Simulation summary

V12AlSn3 (Pmmm) by DFT (PBE) -> E_f -0.08 eV/atom